First-principles data

r2SCAN meta-GGA predicts that I_Si in diamond cubic silicon in Fd-3m (charge state +2, 1 unpaired electron) has an on-site force constant of I (softest direction) of 3.5 eV/Å², an on-site force constant of I (intermediate direction) of 3.5 eV/Å² and an on-site force constant of I (stiffest direction) of 4.4 eV/Å².